DFT results

HSE predicts that monoclinic InKP$_{2}$S$_{7}$ (C2, no. 5) has a theoretical electronic band gap of 3.17 eV.